HSE06 on r2SCAN geometries predicts that a Zn atom (neighbours O at 1.91, 2.07, 2.21 and 2.24 Å; H at 1.68 Å; nearest metal Zn at 2.64 Å; 1.68 Å from the defect) at interstitial H (charge -1; as H on metal; nearest metals Zn at 1.7 Å, Zn at 1.7 Å, Ga at 2.6 Å, Ga at 3.0 Å and Zn at 3.4 Å) in amorphous Ga-Zn-O with Ga:Zn = 1:1 (remark: such values missed their lab check; a learned potential made the glass; the structure isn't a minimum in HSE06; usually not the lowest form at this charge; the sign means little, as η is near 1) has a ⁶⁷Zn quadrupolar coupling constant C_Q of -18.7 MHz and a quadrupole asymmetry parameter η of 0.90.
PBEsol ΔSCF on r2SCAN+rVV10 geometries predicts that an Al atom (in C4H10AlO2; bonded to 2 O, and to 3 O of the surface) of the adsorbed product of the step O-AlMe(OiPr)* + H2O2 → O-Al(OMe)(OiPr)* + H2O (earlier: AlMe2(OiPr) monomer binds at O-H and loses Me as CH4) on hydroxylated (0001) surface of α-Al₂O₃ with a bridging OH density of 15.3 nm⁻² (surface coverage 0.73 nm⁻²) (remark: its lab check passed, but had no case like this; its calibration, in a metal, may not carry over; the product may have lower forms) has an Al 2p3/2 core ionization energy (relative to the vacuum level of the surface with no adsorbate, calibrated using one experimental peak) of 77.46 eV.
DFT-HSE06 predicts that a silicon atom occupying an antimony lattice site in ordered AlSb₀.₁₂₅As₀.₈₇₅ (F4̄3m, no. 216) (atomically ordered alloy) has a nearest-neighbour Si–Al distance, charge state 0 of 2.41 Å, a displacement of Si from the lattice site in charge state 0 of 0.05 Å, a nearest-neighbour Si–Al distance, charge state -1 of 2.39 Å and a displacement of Si from the lattice site in charge state -1 of 0.01 Å.
PBEsol (partly with r2SCAN force constants) + T-matrix and Boltzmann transport predicts that niobium at a substitutional site in diamond-cubic Ge (charge state +1, Nb relaxed off-center, resembling an interstitial–vacancy pair, free-carrier scattering neglected) (remark: the same calculation in r2SCAN missed its lab check on dopants that give free carriers; rough, as its electronic state depends on the k-points; the host's gap nearly or wholly closes in this functional; rough, as an atom is too loosely held to be harmonic; the force constants are rough; sensitive to a small gap between the defect's levels) has a defect density threshold for 10% suppression of κph at T = 300 K of 2.4e+18 cm^-3 and a defect density threshold for 50% suppression of κph at T = 300 K of 4.4e+19 cm^-3.
harmonic transition-state theory on r2SCAN+rVV10//rev-vdW-DF2 predicts that H₂* → 2 H* on Si-terminated tetragonal WSi₂(112) with 8.0 Cl atoms per nm² preadsorbed (slab area 1.24 × 10⁻¹⁴ cm² per cell) (remark: the same calculation in rev-vdW-DF2 missed its lab check on clean surfaces' barriers; the layer has a lower arrangement that the search missed; the surface itself rearranges; may include a further rebuilding of the surface; the saddle is mainly another motion than the bond's breaking) has a log₁₀ of the reaction probability per gas-surface collision at 300 °C, without blocking by the layer of -6.1.
RPBE gives a single aluminum adatom on tantalum (110) subjected to 1.5% in-plane biaxial compression (remark: not checked against measurements) an Ed (hopping, easiest direction) of 0.313 eV.
r2SCAN+rVV10//rev-vdW-DF2 gives SiH3Cl adsorbed on Si-terminated MnP-type RhSi(011) (axes b < a < c) precovered with 4.4 PF3 per nm² (1.58 nm² cell) (remark: the same calculation in rev-vdW-DF2 missed its lab check on clean surfaces; an adsorbed state may be short-lived) an energy of adsorption (negative = exothermic) of -0.33 eV.
DFT-r2SCAN predicts that an O atom (neighbours Zn at 1.90 Å (which has 4 O), Zn at 1.95 Å (4 O), Zn at 1.99 Å (4 O), In at 2.25 Å (5 O); 2.86 Å from the defect) at interstitial H (charge -1; as H on metal; nearest metals In at 1.8 Å, In at 2.7 Å, Zn at 2.9 Å, In at 2.9 Å and Zn at 3.5 Å) in amorphous In-Zn oxide (In:Zn = 1:1) (remark: such values missed their lab check; a learned potential made the glass; the structure isn't a minimum in HSE06; usually not the lowest form at this charge) has a ¹⁷O quadrupole coupling constant (C_Q) of -2.55 MHz and a quadrupole asymmetry parameter η of 0.65.
r2SCAN+rVV10//rev-vdW-DF2 gives the reaction Ti(CH3)2Cp2* + H* → Ti(CH3)Cp2* + CH4* on Si-terminated C54-TiSi2(111) precovered with 13.2 H per nm² (slab area 1.82 × 10⁻¹⁴ cm² per cell) (remark: the same calculation in rev-vdW-DF2 missed its lab check on clean surfaces' barriers; the layer has a lower arrangement that the search missed; the surface itself rearranges; the search may have missed a lower arrangement of the layer; may include a further rebuilding of the surface; only an estimate, as no saddle converged; the clean surface's cell may differ in width) a transition-state destabilisation relative to the clean surface, both energies referenced to the gas (positive = less stable) of 0.26 eV.
RPBE//rev-vdW-DF2 gives the reaction AlH2(acac)* → AlH2* + acac* on Ir(111) (acac: acetylacetonate) (remark: a bond is so stretched that an adsorbate may be little more than its pieces; the barrier may be far too high, as the path may not begin at the reactant's lowest pose) an ETS − EIS, with the adsorbed reactant as initial state of 3.42 eV.
DFT-r2SCAN gives layered hexagonal (held flat) Al0.67Sc0.33N with Y on 16.7% of the cation sites (clamped to the wurtzite phase's (0001) plane at +2% biaxial strain, one quasi-random Al24Sc16Y8N48 cell) (remark: not checked against measurements) a relative energy with respect to the wurtzite film of 106.5 meV per formula unit.
DFT-r2SCAN gives InSb (F-43m) with Zn replacing 6.25% of the In atoms (9.0×10²⁰ cm⁻³) (neutral dopants in a periodic supercell, undoped r2SCAN+rVV10 lattice parameters) (remark: not checked against measurements) a mean normal strain (εxx + εyy + εzz)/3 on freeing the cell of -0.510 %, a linear lattice strain per unit dopant concentration of -5.66 Å³ and a calculated bandgap variation arising from impurity-induced lattice strain alone of 0.093 eV.
LAK on r2SCAN geometries predicts that an O atom (bonded to 2 Ga and 1 Zn; 3.67 Å from the defect) at interstitial H (charge -1; as a hydroxyl; nearest metals Ga at 2.4 Å, Ga at 2.5 Å, Ga at 2.6 Å, Ga at 2.8 Å and Zn at 3.0 Å) in amorphous Ga-Zn-O with Ga:Zn = 2:1 (remark: such values missed their lab check; a learned potential made the glass; metals trap two of the electrons; includes a lasting rearrangement of the glass) has a ¹⁷O quadrupole coupling constant (C_Q) of 5.97 MHz.
r2SCAN with HSE06 band edges predicts that interstitial gold in tetragonal BaTiO₃ (remark: the perfect host is probably unstable at 0 K; a lower state may be missing) has a 0–0 transition energy for hole capture starting from charge state +1 of 2.29 eV.
DFT-r2SCAN predicts that a carbon atom occupying an indium lattice site in ordered In₀.₂₅Al₀.₇₅P (P4̄3m, no. 215) (atomically ordered alloy) has a number of unpaired spins in charge state +1 of 0.0, a number of unpaired spins in charge state 0 of 1, a number of unpaired spins in charge state -1 of 0.0 and a local magnetic moment on the C atom in charge state 0, within its PAW sphere of 0.30 Bohr magnetons.
PBEsol ΔSCF on r2SCAN+rVV10 geometries gives a C atom (bonded to H and 2 C; one of 3 alike) of intact adsorbed pyridine on (001)-oriented monoclinic HfO₂ after surface hydroxylation (7.6 × 10¹⁴ OH/cm² in bridging sites) (surface coverage 0.95 nm⁻²) (remark: not checked against measurements) a C 1s core-level shift with respect to C with H and 2 C neighbors in free pyridine, mean over 3 such atoms of -0.19 eV.